First-principles data

ordered Ba0.5Ca0.5WO4 (space group I-4) by HSE06@PBE => calculated smallest direct gap 6.021 eV